Q: What does HSE06 give for Ti_Hf in o-HfO₂ (Pca2₁) (charge +2, spin 1, about C1 symmetry, nucleus: Hf with 7 O at 2.02 to 2.28 Å, 2.28 Å from the atom with the most spin) (remark: hardly checked against measurements for such a metal; a lower, rearranged state exists; the electron may be partly the host's own; the isotropic part lacks core polarization)?
A: The principal ¹⁷⁷Hf hyperfine value (smallest in size) is -6.33 MHz, the principal ¹⁷⁷Hf hyperfine value (middle in size) is -6.80 MHz and the principal ¹⁷⁷Hf hyperfine value (largest in size) is -7.54 MHz.

Q: What does HSE06 give for Au on Hf's site in HfZrO4 (Pc) (polar orthorhombic phase, Hf and Zr in alternate (001) planes, charge -2, spin 1/2, about C1 symmetry, nucleus: Hf with 7 O at 2.05 to 2.26 Å, 3.68 Å from the atom with the most spin) (remark: hardly checked against measurements for such a metal; the isotropic part lacks core polarization)?
A: The principal ¹⁷⁷Hf hyperfine value (smallest in size) is 0.92 MHz, the principal ¹⁷⁷Hf hyperfine value (middle in size) is 1.30 MHz and the principal ¹⁷⁷Hf hyperfine value (largest in size) is 2.69 MHz.